DFT results

crystal & symmetry & system & functional & remark & result \\
\hline
trigonal Hf$_3$Co$_2$Zn$_3$ & P31m & point defect $\mathrm{Fe_{Co}}$, sublattice concentration 1/6 & LDA & - & density of states within about 0.4 eV of the Fermi level 0.687 states/eV per atom \\
orthorhombic La$_7$YHf$_6$ & Amm2 & - & MS0 & - & density of states within about 0.4 eV of the Fermi level 1.266 states/eV per atom; energy of mixing from Y4Hf3 and La4Hf3 in the I4/mmm structure -0.813 meV/atom \\
orthorhombic La$_2$InBi$_5$ & Cmmm & point defect $\mathrm{Ge_{In}}$, sublattice concentration 1/4 & LDA & - & density of states within about 0.4 eV of the Fermi level 0.532 states/eV per atom \\
tetragonal LaGa$_6$Al & P4/mmm & neutral point defect $\mathrm{H_{i}}$, 32-atom host supercell & PBEsol & - & density of states within about 0.4 eV of the Fermi level 0.352 states/eV per atom \\
tetragonal BaLaRu$_2$Ge$_2$ & P4mm & neutral point defect $\mathrm{V_{Ge}}$ (site 1 of 2), 24-atom host supercell & r2SCAN & doubtful: the average over energy may be far from the value at the Fermi level itself, and can even change the other way & density of states within about 0.4 eV of the Fermi level 0.604 states/eV per atom \\
SnGe6Si & Cm & - & PBEsol & - & density of states within about 0.4 eV of the Fermi level 0.080 states/eV per atom \\
monoclinic Ti$_2$CoAu & P2$_1$/m & - & BEEF-vdW & - & density of states within about 0.4 eV of the Fermi level 0.938 states/eV per atom \\
C14 TiCr2 & P63/mmc & - & HSE12s & - & density of states within about 0.4 eV of the Fermi level 0.468 states/eV per atom \\